First-principles data

Crystal & Space group & Case & Method & Remark & Energy relative to the Pm ordering [meV per atom] \\
\hline
PdNiPt2Zr4 & P1, no. 1 & P1 ordering, 67% unlike pairs & BEEF-vdW & doubtful: it includes the strain energy of another functional's geometry & -2.271 \\